When the reaction O-H* + MoF6 → O-MoF5* + HF at a full inhibitor layer of (dimethylamino)trimethylsilane (bound by SiMe3(NMe2) + H* → SiC3H9* + C2H7N; 2.8 per nm²), less one molecule per cell, on amorphous SiO2 with 4.1 OH per nm² (1.45 nm² cell) is calculated with r2SCAN+rVV10 (remark: one patch of a glass that a learned potential made; the slab has a lower form), the q_Bader of the reacting O atom at the transition state is -1.38 e, the q_Bader of the reacting H atom at the transition state is 0.70 e, the q_Bader of the reacting Mo atom at the transition state is 3.17 e and the q_Bader of the reacting F atom at the transition state is -0.68 e.